Calculated properties

Rb2PdF5 (space group P4/mmm) | r2SCAN meta-GGA | net magnetization 0.00 μ_B/atom
tetragonal lead titanate (space group P4mm) | r²SCAN+rVV10 | net magnetization 0.00 μ_B/atom
TiSn2O6 (space group P42/mnm) | HSE06 hybrid DFT | net magnetization 0.00 μ_B/atom
Li2BaGeS4 (space group I-42m) | HSE06 hybrid DFT | net magnetization 0.00 μ_B/atom
Bi3AsSe2 (space group C2/c) | DFT (PBEsol) | net magnetization 0.00 μ_B/atom
ScInS3 (space group R3m) | vdW-DF-cx | net magnetization 0.00 μ_B/atom
Hg3HfS2Cl6 (space group P2_1/c) | r²SCAN+rVV10 | net magnetization 0.00 μ_B/atom
TbFe6Sn6 (space group Cmcm) | r2SCAN meta-GGA (remark: 4f moments left out; the magnetic order is undecided) | net magnetization 0.00 μ_B/atom
Zr5Ge2Sb2 (space group Cmcm) | r²SCAN+rVV10 | net magnetization 0.00 μ_B/atom
rhodium(III) oxide(II) | r2SCAN meta-GGA | net magnetization 0.00 μ_B/atom
calcite-type indium borate (space group R-3c) | HSE06 hybrid DFT | net magnetization 0.00 μ_B/atom
Bi3O2S3 (space group C2/m) | r²SCAN+rVV10 | net magnetization 0.00 μ_B/atom